Computed values

Rb$_6$OsF$_{12}$ (space group #148) by DFT (r2SCAN) => abs(C$_Q$) for Os 30.5 MHz, highest pure quadrupole resonance frequency of osmium 15.3 MHz
Hf$_3$Ru$_2$Au (space group #123) by DFT (r2SCAN) => abs(C$_Q$) for Au 19.0 MHz, highest pure quadrupole resonance frequency of gold 9.51 MHz
MgHgI$_3$ (space group #12) by r2SCAN+rVV10 => abs(C$_Q$) for Hg 285 MHz, highest pure quadrupole resonance frequency of mercury 151 MHz
Ba$_3$OsN$_3$ (space group #176) by DFT (r2SCAN) => abs(C$_Q$) for Os 648 MHz, highest pure quadrupole resonance frequency of osmium 324 MHz
BaAuGe$_2$ (space group #63) by DFT (r2SCAN) => abs(C$_Q$) for Au 110 MHz, highest pure quadrupole resonance frequency of gold 55.1 MHz
PdPtCuAu (space group P4mm) by DFT (r2SCAN) => abs(C$_Q$) for Au 51.2 MHz, highest pure quadrupole resonance frequency of gold 25.6 MHz
Rb2HgAuI6 (space group C2/m) by r2SCAN+rVV10 => abs(C$_Q$) for Hg 435 MHz, highest pure quadrupole resonance frequency of mercury 218 MHz, zz component of the Au electric-field-gradient tensor in its principal axis system 15.9 ×10²¹ V/m², Au-site field-gradient asymmetry parameter 0.03, abs(C$_Q$) for Au 210 MHz, highest pure quadrupole resonance frequency of gold 105 MHz
Ca2Os2Ge2C (space group C2/m) by DFT (r2SCAN) => abs(C$_Q$) for Os 118 MHz, highest pure quadrupole resonance frequency of osmium 59.4 MHz